Calculated properties

Cd2Mn2SeTe3 (No. 156), at the lattice parameters of Cd2Zn2SeTe3 by LDA -> largest spin moment on one atom 4.214 μB
Mn4Pd5 (No. 139), at the lattice parameters of Mn4Co5 by HSE03 -> calculated band gap 0.00 eV
NiAl2Cu3 (No. 47) by rMS-RPBEl -> density of states within about 0.2 eV of the Fermi level 0.292 states/eV per atom
Ti4N5 (No. 87) by optB88-vdW -> density of states within about 0.2 eV of the Fermi level 0.240 states/eV per atom
Ba2SrZr2HfO9 (No. 164) by SCAN -> calculated smallest direct gap 4.112 eV
CoCu8 (No. 139) by SevenNet-0 (machine-learned potential) (remark: without LO-TO splitting) -> top optical phonon 209 cm⁻¹
SnPbGe3Si (Cm), Cm order with 71% unlike pairs by SevenNet-0 (machine-learned potential) -> volume 28.3 Å³ per atom
HfNb11 (Immm) by MACE-MPA-0 (machine-learned potential) -> lowest optical phonon at the zone centre (negative if imaginary) 74.83 cm⁻¹
Nb6FeRu (No. 200) by PET-OMat-S (machine-learned potential) (remark: without LO-TO splitting) -> top optical phonon 294 cm⁻¹
Hf2ZrTiSe8 (No. 12) by rev-vdW-DF2 -> lattice constant a 12.80 Å, lattice constant b 7.389 Å, lattice constant c 7.621 Å, density 6.273 g/cm³, mean distance to the nearest neighbour 2.626 Å, β of the conventional cell 124.0 °
CdBi2S4 (No. 166) by MS1 (remark: doubtful: it includes the strain energy of another functional's geometry) -> energy of formation -0.34 eV per atom
Li5AgSe4 (No. 12) by SCAN -> density of states within about 0.2 eV of the Fermi level 0.113 states/eV per atom